{"compound": "Au2PdBa8N", "space_group": "Cmmm", "method": "r²SCAN", "electronic density of states N(E_F) with SO coupling [per eV per atom]": 0.74}
{"compound": "ZrIrPdGa", "space_group": "F-43m", "method": "r²SCAN", "electronic density of states N(E_F) with SO coupling [per eV per atom]": 0.51}
{"compound": "Th2Ni17", "space_group": "P63/mmc", "method": "r²SCAN", "electronic density of states N(E_F) with SO coupling [per eV per atom]": 1.11}
{"compound": "Ni3Yb", "space_group": "R-3m", "method": "r²SCAN", "electronic density of states N(E_F) with SO coupling [per eV per atom]": 2.25}
{"compound": "Au3In", "space_group": "P63/mmc", "method": "r²SCAN", "electronic density of states N(E_F) with SO coupling [per eV per atom]": 0.34}
{"compound": "Cu2Pt8Co", "space_group": "C2/m", "method": "r²SCAN", "electronic density of states N(E_F) with SO coupling [per eV per atom]": 0.86, "cohesive energy E_c including the spin-orbit interaction [eV atom⁻¹]": 4.97}
{"compound": "Y3Te2", "space_group": "R-3m", "method": "r2SCAN+rVV10", "electronic density of states N(E_F) with SO coupling [per eV per atom]": 0.58}
{"compound": "Ga2Au8Cu", "space_group": "C2/m", "method": "r²SCAN", "electronic density of states N(E_F) with SO coupling [per eV per atom]": 0.27}
{"compound": "BaMg2PtSi", "space_group": "I4mm", "method": "r²SCAN", "electronic density of states N(E_F) with SO coupling [per eV per atom]": 0.38}
{"compound": "AmCuOSe", "space_group": "P4/nmm", "method": "r²SCAN", "electronic density of states N(E_F) with SO coupling [per eV per atom]": 0.64}
{"compound": "Sn4HgCs3", "space_group": "Pmmn", "method": "r²SCAN", "electronic density of states N(E_F) with SO coupling [per eV per atom]": 0.37}
{"compound": "SrIrCu2", "space_group": "R-3m", "method": "r²SCAN", "electronic density of states N(E_F) with SO coupling [per eV per atom]": 0.53}
{"compound": "Bi3Pd", "space_group": "Im-3", "method": "r2SCAN+rVV10", "electronic density of states N(E_F) with SO coupling [per eV per atom]": 0.57}
{"compound": "Ba2Pt3Si5", "space_group": "Ibam", "method": "r²SCAN", "electronic density of states N(E_F) with SO coupling [per eV per atom]": 0.29}
{"compound": "Au4In3Sn", "space_group": "Pmm2", "method": "r²SCAN", "electronic density of states N(E_F) with SO coupling [per eV per atom]": 0.30}
{"compound": "Ca3Pt8Ge", "space_group": "R3m", "method": "r²SCAN", "electronic density of states N(E_F) with SO coupling [per eV per atom]": 0.56}
{"compound": "Ni2NbHfSi4", "space_group": "P4mm", "method": "r²SCAN", "electronic density of states N(E_F) with SO coupling [per eV per atom]": 0.34, "cohesive energy E_c including the spin-orbit interaction [eV atom⁻¹]": 5.62}
{"compound": "IrZr2Ge2", "space_group": "C2/m", "method": "r²SCAN", "electronic density of states N(E_F) with SO coupling [per eV per atom]": 0.50}
{"compound": "Bi3Sb2Te2", "space_group": "C2/m", "method": "r2SCAN+rVV10", "electronic density of states N(E_F) with SO coupling [per eV per atom]": 0.42}
{"compound": "GaPt4Nb9", "space_group": "I4/mcm", "method": "r²SCAN", "electronic density of states N(E_F) with SO coupling [per eV per atom]": 0.69}
{"compound": "Cu3GeTe4", "space_group": "I-42m", "method": "r2SCAN+rVV10", "electronic density of states N(E_F) with SO coupling [per eV per atom]": 0.42}
{"compound": "Al3IrTa2", "space_group": "P6_3/mmc", "method": "r²SCAN", "electronic density of states N(E_F) with SO coupling [per eV per atom]": 0.50, "cohesive energy E_c including the spin-orbit interaction [eV atom⁻¹]": 6.02}
{"compound": "Ti3Te", "space_group": "Pm-3n", "method": "r²SCAN", "electronic density of states N(E_F) with SO coupling [per eV per atom]": 1.19}
{"compound": "Sn2Rh5Y", "space_group": "Immm", "method": "r²SCAN", "electronic density of states N(E_F) with SO coupling [per eV per atom]": 0.86}
{"compound": "AmKSe2", "space_group": "R-3m", "method": "r2SCAN+rVV10", "electronic density of states N(E_F) with SO coupling [per eV per atom]": 0.66}
{"compound": "AuRhBa2", "space_group": "P2_1/m", "method": "r²SCAN", "electronic density of states N(E_F) with SO coupling [per eV per atom]": 0.15}
{"compound": "Ga4PtIrSr2", "space_group": "Amm2", "method": "r²SCAN", "electronic density of states N(E_F) with SO coupling [per eV per atom]": 0.43}
{"compound": "Sn3Pd4Sr4", "space_group": "C2/c", "method": "r²SCAN", "electronic density of states N(E_F) with SO coupling [per eV per atom]": 0.42}
{"compound": "Al2Pt4MnMg", "space_group": "R-3m", "method": "r²SCAN", "electronic density of states N(E_F) with SO coupling [per eV per atom]": 0.41, "cohesive energy E_c including the spin-orbit interaction [eV atom⁻¹]": 4.97}
{"compound": "RuTa3S8", "space_group": "Imm2", "method": "r2SCAN+rVV10", "electronic density of states N(E_F) with SO coupling [per eV per atom]": 0.23, "cohesive energy E_c including the spin-orbit interaction [eV atom⁻¹]": 5.59}
{"compound": "W2NbSi6", "space_group": "C222", "method": "r²SCAN", "electronic density of states N(E_F) with SO coupling [per eV per atom]": 0.22, "cohesive energy E_c including the spin-orbit interaction [eV atom⁻¹]": 5.82}
{"compound": "Sn2PdRhSr", "space_group": "P4/nmm", "method": "r²SCAN", "electronic density of states N(E_F) with SO coupling [per eV per atom]": 0.53}